Simulation summary

| Compound | Symmetry | Case | Method | Mean atomic volume [Å³ per atom] |
|---|---|---|---|---|
| Ta$_{5}$Mo | No. 12 | - | r2SCAN+rVV10 | 17 |
| ZnCd$_{4}$S$_{2}$Se$_{3}$ | No. 160 | +1% biaxial strain in the (0001) plane | r2SCAN+rVV10 | 26 |